Computed values

With DFT (r2SCAN), we obtain for KMoO2(AsO4) [Fddd] a computed band gap of 3.0 eV.